First-principles data

r2SCAN predicts that monoclinic In4SiO8 (C2/m) (at a pressure of 12 GPa) has a longest Si bond length in the first coordination shell of 1.682 Å and a volume change of -10.37 %.

r2SCAN predicts that Hf3Co2Ni2Si5 (Pmm2) (at 4 GPa) has a longest Si bond length in the first coordination shell of 3.091 Å and a volume change of -2.276 %.